First-principles data

amorphous phase of In-Ga-Zn-O with 3:1:2 cation stoichiometry, In atom (bonded to 6 O; 3.48 Å from the defect) at interstitial H (charge +1; as a hydroxyl; nearest metals Zn at 2.5 Å, In at 2.5 Å, In at 2.8 Å, In at 2.9 Å and Ga at 2.9 Å) by r²SCAN (remark: such values missed their lab check, which had only other elements; a learned potential made the glass) -> ¹¹⁵In C_Q 99 MHz, quadrupole asymmetry parameter η 0.83
initially clean α-Al2O3(1-102) surface after adsorption of 8.2 HF molecules per nm², in-plane supercell area: 1.22 nm2 by r2SCAN+rVV10 -> Ev of the slab's upper half relative to E_vac -9.76 eV, CBM of the slab's upper half vs. vacuum -2.40 eV